Compound & Space group & System & Functional & Surface formation energy [J/m²] \\
\hline
orthorhombic Ag2SO4 & Fddd & (001) surface, ending in 2 O over Ag2S & r2SCAN & 0.39 \\
PuOsB₄ (1 1 0) surface & Cmmm & 2 B termination above Pu & r2SCAN & 2.86 \\
CaIrSn2 & Cmcm & (001) surface, ending in Sn over CaIr & r2SCAN & 0.94 \\
Sr₃MgTa₂O₉ (0001) surface & P3̄m1 & half a layer of Mg termination above SrO₃ & r2SCAN & 1.45 \\
Sc2IrPt & P4/mmm & (100) surface, ending in half a plane of Sc over IrPt & r2SCAN & 2.13 \\
monoclinic YO(OH) & - & (1 0 1̄) slab, H termination above O & r2SCAN & 0.72 \\
La6Sn3O2 & I4/mmm & (103) surface, ending in Sn over 2 La & r2SCAN & 0.91 \\
YCuSi & P63/mmc & (10-12) surface, ending in CuSi over 2 Y & r2SCAN & 1.41 \\
LaOs₂B₂ (1 1 1) surface & Fddd & La termination above B & r2SCAN & 1.70 \\
HfZr3O8 & P-1 & (10-2) surface, ending in 4 O over 2 O & r2SCAN & 1.52 \\
Nb4CoSi & P4/mcc & (100) surface, ending in half a plane of Si over Nb & r2SCAN & 2.80 \\
CrV₃Se₆ (2 1̄ 1) surface & P1̄ & 3 Se termination above CrV₃ & r2SCAN & 0.48 \\